Simulation summary

H2O/Cl-covered GaN(0001), 3 Cl per 4 top Ga, coverage 0.95 per nm², intact by rev-vdW-DF2//r2SCAN+rVV10 (remark: not checked against measurements; distant slab atoms move, so it may depend on the cell's size; the slab has an unscreened polarization field) → adsorption energy, defined as E(adsorbate/surface) − E(surface) − E(free adsorbate) -0.79 eV
bare Mo(110) vs. amorphous Si3N4 (4.3 nm⁻² NH2, 4.3 nm⁻² NH), initial uptake of Mo(CO)6 after the inhibitor butylamine (100 Pa; a full layer wherever it stays), precursor at 10 Pa by transition-state theory on optB88-vdW//r2SCAN+rVV10 (no better than guessing on published processes) (remark: r2SCAN+rVV10 missed its lab check on sticking probabilities; first steps on ideal surfaces, not a film's selectivity; one patch of a glass that a learned potential made; the slab has a lower form; this approach missed its lab check on selectivity; uptake on Si3N4 may be too low) → log10(R_Mo(110)/R_Si3N4) for uptake at 150 °C -37.6
H2* + I* → HI* + H* on an Si-terminated tetragonal-phase MoSi2(112) slab by harmonic transition-state theory on r2SCAN+rVV10//rev-vdW-DF2 (remark: the same calculation in rev-vdW-DF2 missed its lab check on barriers) → log10 k_fwd (s⁻¹ per site, unit coverages) at 200 °C 1.3, log10 k_fwd (s⁻¹ per site, unit coverages) at 300 °C 2.7, log10 k_fwd (s⁻¹ per site, unit coverages) at 400 °C 3.6, log₁₀(k_−1/s⁻¹), reverse step, per site with θ = 1 for each reacting adsorbate, T = 300 °C 12.0
the gas-phase dissociative electron attachment e⁻ + Sn(OtBu)4 → Sn(OtBu)3⁻ + OtBu by PBE0-D3(BJ)//ωB97X-D3(BJ) (remark: not checked against measurements) → thermochemical threshold at 0 K 0.31 eV
hydroxylated monoclinic HfO2(-111), with 2.3 terminal OH and 2.3 bridging OH per nm², reaction O-SiMe2(NMe2)* + H2O → O-SiMe2(OH)* + HNMe2 (co-reactant's ligand exchange; following O-H* + SiMe2(NMe2)2 → O-SiMe2(NMe2)* + HNMe2; the grafted Si is bonded to one O of the surface), 1.31 nm² cell by r2SCAN+rVV10 → net Bader charge of the reacting Hf atom at the saddle point 2.71 e, net Bader charge of the reacting Si atom at the saddle point 3.10 e, net Bader charge of the reacting N atom at the saddle point -1.36 e
pseudomorphic Zn/Ag(100) by rev-vdW-DF2 (remark: the same calculation in r2SCAN+rVV10 missed its lab check on wetting) → ΔE per atom for adding monolayer 1 from unstrained bulk metal (< 0 for wetting) -0.03 eV, formation energy per atom of monolayer 2 relative to the unstrained bulk metal -0.02 eV, formation energy per atom of monolayer 3 relative to the unstrained bulk metal 0.03 eV, change in surface free energy from the first ML at 0 K, with the metal chemical potential set to the bulk metal -0.05 J/m², Eb(1 ML) = (E_slab + N E_atom − EML/slab)/N 1.13 eV, energy per film atom to move the first monolayer from on top of the substrate to just below its top layer -0.12 eV
pristine Si–Co–Si trilayer-terminated CoSi2(111), MoO2Cl2 adsorbed, 1.10 nm² cell by r2SCAN+rVV10 (remark: the adsorbed molecule has a nearly broken bond) → minimum interatomic distance between O of the adsorbed molecule and Si of the substrate surface 1.67 Å, minimum interatomic distance between Mo of the adsorbed molecule and Si of the substrate surface 2.53 Å, minimum interatomic distance between Cl of the adsorbed molecule and Si of the substrate surface 2.15 Å, relative lengthening of the molecule's most elongated Mo-Cl bond upon adsorption 24 %, net Bader charge of the adsorbed molecule -2.61 e
AlHCl2* dissociation to AlHCl* + Cl* on the IrAl(110) surface exposing both Al and Ir by optB88-vdW//rev-vdW-DF2 (remark: the same calculation in rev-vdW-DF2 missed its lab check; a bond is so stretched that an adsorbate may be little more than its pieces) → forward barrier Ea,fwd, referenced to the adsorbed reactant 0.39 eV